According to transition-state theory on r2SCAN+rVV10 (no better than guessing on published processes), the initial uptake of MoO2Cl2 after the inhibitor 1,3-dimethylimidazol-2-ylidene (100 Pa; a full layer wherever it stays) on clean Mo(110) vs. amorphous SiO₂ with 4.1 OH/nm² (P_prec = 10 Pa) (remark: this method missed its lab check on sticking probabilities; first steps on ideal surfaces, not a film's selectivity; one patch of a glass that a learned potential made; the limits are for a further step that takes 1 s or no time; the slab has a lower form; this approach missed its lab check on selectivity; uptake on Mo(110) may be too high) has a lower limit of log10 of the uptake rate on Mo(110) over that on SiO2 (250 °C) of 0.0 and a upper limit of log10 of the uptake rate on Mo(110) over that on SiO2 (250 °C) of 2.2.